Calculated properties

gas-phase reaction Pt(CH3)2(cod) → Pt(cod) + C2H6, cod: 1,5-cyclooctadiene
functional: ωB97M-V//PBE0-D3(BJ)
remark: not checked against measurements
enthalpy of reaction at 298 K: 181.1 kJ/mol

amorphous InGaZnO4 of low density (4.75 g/cm³), O atom (bonded to 2 In and 1 Ga at 1.83 to 2.22 Å), defect-free, quenched sample 7
functional: r2SCAN with semicore states
remark: such values missed their lab check; a learned potential made the glass; the sign means little, as η is near 1
nuclear quadrupole coupling constant C_Q of ¹⁷O: -3.09 MHz

α-cristobalite SiO2(101) with 4.9 Q³ silanols per nm², (dimethylamino)trimethylsilane adsorbed, 1.63 nm² cell, gas at 10 Pa
functional: transition-state theory on optB88-vdW//r2SCAN+rVV10
remark: not checked against measurements
common logarithm of the fraction of sites occupied by the intact molecule at equilibrium at 250 °C, disregarding reactions: -3.2

H2S adsorption on Si(100)-2×1 with a single H on each atom of every dimer, coverage 0.85 per nm², intact
functional: HSE06-D3//r2SCAN+rVV10
remark: not checked against measurements
energy of adsorption, negative when adsorption is favorable: -0.27 eV

C6H6 adsorbed on Si-terminated tetragonal MoSi2(112), 1.24 nm² cell
functional: RPBE//rev-vdW-DF2
remark: not checked against measurements
average binding energy per adsorbate at 0.8 per nm², with negative meaning bound: 0.23 eV
average binding energy per adsorbate at 1.6 per nm², with negative meaning bound: 0.43 eV

TiBr4 adsorbed on an aluminum-terminated γ-TiAl(110) slab
functional: RPBE//rev-vdW-DF2
remark: the same calculation in rev-vdW-DF2 missed its lab check on binding energies
ΔG of adsorption at 200 °C and a pressure of 10 Pa, harmonic adsorbate model: 0.18 eV
ΔG of adsorption at 300 °C and a pressure of 10 Pa, harmonic adsorbate model: 0.45 eV
ΔG of adsorption at 400 °C and a pressure of 10 Pa, harmonic adsorbate model: 0.72 eV

β-Si3N4(0001) with 6.0 NH2 and 6.0 NH per nm², C atom (in C5H13O2Si; bonded to 2 H, C and Si) of the adsorbed product of the step N-H* + Si(nPr)(OMe)3 → N-Si(nPr)(OMe)2* + MeOH, coverage 0.67 per nm²
functional: HSE06 ΔSCF on r2SCAN+rVV10 geometries
remark: not checked against measurements; the product may have lower forms
core-level C 1s binding-energy shift (relative to C bonded to 2 H, C and Si in gaseous Si(nPr)(OMe)3): -1.30 eV

cleavage of the TiF–H bond in gas-phase TiHF
functional: PBE0-D3(BJ)//ωB97X-D3(BJ)
remark: not checked against measurements
BDE(0 K): 2.67 eV

B3 aluminum antimonide, C_i
functional: HSE06 hybrid DFT
remark: a lower state may be missing; a charge may not be stable; this method missed its lab check on levels
zero-phonon line energy E_ZPL for capture of a hole by the defect with charge -1: 1.00 eV

tetragonal (P42/nmc) ZrO2 with Y on 6.25% of the cation sites and Ta on 6.25% of the cation sites, clamped to the polar phase's (001) plane at -2% biaxial strain, in its own lowest orientation, one quasi-random Zr28Y2Ta2O64 cell
functional: DFT (PBEsol)
remark: the same calculation in r2SCAN+rVV10 missed its lab check
total energy difference with respect to the Pca2_1 ferroelectric film: 5.2 meV per formula unit

the W-terminated WC-type WC(0001) / fcc Ir(111) junction, listed from the bottom up, matched at 12:13 surface cells, strained by up to 1.5%, each crystal's close-packed rows turned from the last one's by 16°
functional: r2SCAN meta-GGA
remark: an idealized interface
interlayer spacing (between the lower WC and the upper Ir): 2.11 Å
minimum C–Ir separation between the underlying WC and the overlying Ir: 3.48 Å
minimum W–Ir separation between the underlying WC and the overlying Ir: 2.64 Å

gas-phase dissociative ionization e⁻ + Pt(acac)2 → Pt(acac)⁺ + acac + 2 e⁻, acac: acetylacetonato
functional: B2GP-PLYP-D3(BJ)//ωB97X-D3(BJ)
remark: not checked against measurements
thermodynamic threshold energy at 0 K: 12.02 eV

gaseous InCl2(AsH3), name: (arsine)dichloroindium
functional: ωB97X-D3(BJ)
zero-point energy: 0.721 eV
minimum harmonic frequency ω_min: 36 cm-1
harmonic wavenumber of the highest-frequency mode: 2354 cm-1

gaseous SiMe2(NiPr2)⁺, singlet, cation of: (diisopropylamido)dimethylsilicon
functional: ωB97X-D3(BJ)
Hirshfeld atomic charge of Si: 0.62 e
sum of Hirshfeld atomic charges within each CH3 ligand: 0.06 e
Hirshfeld charge on the diisopropylamido ligand: 0.25 e

free pair of neutral helium and magnesium atoms, lowest electronic state found, classical scattering by the repulsive part of the potential, by centre-of-mass energy
functional: scalar-relativistic MP2
remark: not checked against measurements
momentum-transfer cross section at 100 eV: 1.08 Å²
momentum-transfer cross section at 300 eV: 0.408 Å²
momentum-transfer cross section at 1000 eV: 0.122 Å²
momentum-transfer cross section at 3000 eV: 0.0347 Å²

adatom of Pd on free-standing pentagonal monolayer PdS2
functional: r2SCAN+rVV10 with spin–orbit coupling
remark: such values missed their lab check
charge-state transition level (1+/0) referenced to the VBM: -0.25 eV
charge-state transition level (1+/0) under the CBM: 1.66 eV
Fermi-level position of the +1/0 charge-state transition, with the vacuum level as zero: -5.99 eV
charge-state transition level (0/1−) referenced to the VBM: 1.50 eV
charge-state transition level (0/1−) under the CBM: -0.09 eV
Fermi-level position of the 0/-1 charge-state transition, with the vacuum level as zero: -4.24 eV

P63/mmc Al3Ir(11-20) with a flat, clean surface, primitive surface cell
functional: r2SCAN meta-GGA
remark: not checked against measurements
electron band-switching probability on reflection: 0.07

aqueous cleavage of the Si-O bond of Si(CH3)(OH)2-OSiH3 (a cluster model of a low-k organosilicate) by HF with acetic acid, 3 further explicit waters, etchant at 1 mol/L, its parts already together, associative path
functional: B3LYP-D4/C-PCM
remark: this method missed its lab check
ΔG(lower → upper point) at T = 25 °C using the barrier-determining pair from ωB97M-V: 58.7 kJ/mol

the gas-phase reaction MoCl5 + SiH(NH2)3 → MoHCl4 + SiCl(NH2)3, second reactant: a molecular model of a hydride on nitride; surface modeled: silicon nitride
functional: ωB97X-D3(BJ)
ΔS_rxn at 298 K and 1 bar: 12.7 J/(mol K)
ZPE correction to ΔH_rxn: -0.2 kJ/mol

reaction 8 AlH3(N(CH3)3)(g) + TaI5(g) → Al3Ta(s) + 5 AlH2I(g) + 8 N(CH3)3(g) + 7 H2(g)
functional: optB88-vdW//rev-vdW-DF2
remark: this method missed its lab check, putting depositions too far uphill
reaction energy from total electronic energies: 3.00 eV
reaction free energy at 200 °C with each gas at 1 bar: -4.76 eV
reaction free energy at 300 °C with each gas at 1 bar: -6.22 eV
reaction free energy at 400 °C with each gas at 1 bar: -7.68 eV

amorphous In-Ga-Zn oxide (In:Ga:Zn = 4:2:3), Zn atom (neighbours O at 1.98, 2.00 and 2.12 Å; H at 1.62 Å; nearest metal In at 3.02 Å; 1.62 Å from the defect) at an O vacancy holding one H (charge +1; as H on metal; the missing O was bonded to 3 In and 1 Zn; nearest metals In at 1.9 Å, Zn at 2.0 Å, In at 2.5 Å, In at 3.1 Å and Zn at 3.5 Å)
functional: r2SCAN meta-GGA
remark: such values missed their lab check; a learned potential made the glass
C_Q (e²qQ/h) of ⁶⁷Zn: 26.8 MHz
electric-field-gradient (EFG) asymmetry η: 0.73

amorphous In-Ga-Zn oxide (In:Ga:Zn = 1:3:2), O atom (neighbours Ga at 1.83 Å (which has 4 O), Ga at 1.86 Å (3 O), Zn at 1.99 Å (4 O); 3.2 Å from the defect) at an O vacancy holding one H (charge 0; as H on metal; the missing O was bonded to 3 Ga; nearest metals Ga at 1.8 Å, Ga at 1.8 Å, Ga at 2.0 Å, Ga at 3.5 Å and Zn at 3.5 Å)
functional: LAK on r2SCAN geometries
remark: a learned potential made the glass; it may ionize in a larger cell; this form is never the stable one in HSE06
s contribution to the local spin moment in the PAW sphere: 0.008 electrons
spin-up minus spin-down p occupancy of the atom's PAW sphere: 0.042 electrons

A-type lanthanum(III) oxide, Sn_La
functional: r2SCAN meta-GGA
distance between Sn and its nearest neighbor O in the +1 charge state: 2.11 Å
Sn off-site displacement, q = +1: 0.24 Å
distance between Sn and its nearest neighbor O in the -1 charge state: 2.21 Å
Sn off-site displacement, q = -1: 0.13 Å

Cl_W defect 2.2 Å below the W(110) surface
functional: r2SCAN+rVV10 on rescaled rev-vdW-DF2 geometries
remark: the same calculation in rev-vdW-DF2 missed its lab check on pure metals
formation energy of substitutional Cl on the W site relative to HCl(g) − 1/2 H2(g) and W(s): 5.13 eV
energy of the impurity at this site relative to the same kind of site 4.4 Å deep (negative means more stable here): -0.25 eV